{"compound": "Bi4SSe3Te2", "space_group": "R3m", "method": "MACE-MPA-0+D3(BJ) (machine-learned potential)", "elastic constant C44 [GPa]": 18.76, "Poisson's ratio (Hill average)": 0.306}
{"compound": "ScTiNbAu", "space_group": "P4mm", "method": "PET-OMat-S (machine-learned potential)", "elastic constant C44 [GPa]": 45.36, "Poisson's ratio (Hill average)": 0.379, "longitudinal speed of sound in a polycrystal [km/s]": 4.135, "transverse speed of sound in a polycrystal [km/s]": 1.826, "elastic Debye temperature [K]": 231.8}
{"compound": "Hf-Zr-Mo-Au compound HfZrMoAu", "space_group": "F-43m", "method": "BEEF-vdW", "elastic constant C44 [GPa]": 66.07, "Drude plasma energy (mean over directions) [eV]": 4.755, "resistivity times mean free path, ρλ (mean over directions) [10⁻¹⁶ Ω m²]": 10.02, "Poisson's ratio (Hill average)": 0.344, "longitudinal speed of sound in a polycrystal [km/s]": 4.238, "transverse speed of sound in a polycrystal [km/s]": 2.064}
{"compound": "Mg2Zr2Au2AgZn", "space_group": "P-4m2", "method": "PET-MAD-S 1.6 (machine-learned potential)", "elastic constant C44 [GPa]": 39.83, "Poisson's ratio (Hill average)": 0.371, "longitudinal speed of sound in a polycrystal [km/s]": 3.810, "transverse speed of sound in a polycrystal [km/s]": 1.727, "elastic Debye temperature [K]": 219.2}
{"compound": "Ni-Pd-Zn compound NiPdZn5", "space_group": "P4/mmm", "method": "MACE-MPA-0 (machine-learned potential)", "remark": "doubtful: it relaxed to a cell whose proportions differ from the given one's by over 8%", "elastic constant C44 [GPa]": 43.13, "Poisson's ratio (Hill average)": 0.390, "longitudinal speed of sound in a polycrystal [km/s]": 3.914, "transverse speed of sound in a polycrystal [km/s]": 1.664, "elastic Debye temperature [K]": 228.2}
{"compound": "Ga4PAs2Sb", "space_group": "P-42m", "method": "PET-OMAD-S (machine-learned potential)", "elastic constant C44 [GPa]": 48.42, "Poisson's ratio (Hill average)": 0.249, "Vickers hardness (empirical estimate) [GPa]": 5.624, "longitudinal speed of sound in a polycrystal [km/s]": 4.649, "transverse speed of sound in a polycrystal [km/s]": 2.686, "elastic Debye temperature [K]": 310.5}
{"compound": "Ca-Rh-Sn compound CaRh3Sn2", "space_group": "P6mm", "method": "PET-OMat-S (machine-learned potential)", "elastic constant C44 [GPa]": 58.93, "Poisson's ratio (Hill average)": 0.273, "longitudinal speed of sound in a polycrystal [km/s]": 4.683, "transverse speed of sound in a polycrystal [km/s]": 2.616, "elastic Debye temperature [K]": 316.8}
{"compound": "vanadium tantalum carbide VTaC2", "space_group": "P4mm", "method": "PET-OMAD-S (machine-learned potential)", "elastic constant C44 [GPa]": 128.5, "Poisson's ratio (Hill average)": 0.252, "longitudinal speed of sound in a polycrystal [km/s]": 7.026, "transverse speed of sound in a polycrystal [km/s]": 4.044, "elastic Debye temperature [K]": 620.5}
{"compound": "beta-NaN3", "method": "SevenNet-0 (machine-learned potential)", "elastic constant C44 [GPa]": 9.43, "Poisson's ratio (Hill average)": 0.308, "longitudinal speed of sound in a polycrystal [km/s]": 4.959, "transverse speed of sound in a polycrystal [km/s]": 2.612, "elastic Debye temperature [K]": 350.7}
{"compound": "AgBO2", "space_group": "I-42d", "method": "MACE-MPA-0 (machine-learned potential)", "elastic constant C44 [GPa]": 83.67, "Poisson's ratio (Hill average)": 0.314, "longitudinal speed of sound in a polycrystal [km/s]": 6.510, "transverse speed of sound in a polycrystal [km/s]": 3.391, "elastic Debye temperature [K]": 532.7}
{"compound": "ScZn2", "space_group": "P6/mmm", "method": "MACE-MPA-0 (machine-learned potential)", "elastic constant C44 [GPa]": 41.84, "Poisson's ratio (Hill average)": 0.228, "longitudinal speed of sound in a polycrystal [km/s]": 4.977, "transverse speed of sound in a polycrystal [km/s]": 2.955, "elastic Debye temperature [K]": 375.2}
{"compound": "tungsten tin sulfide WSnS4", "space_group": "P-6m2", "method": "HSE06+D3(BJ)", "elastic constant C44 [GPa]": -87.20}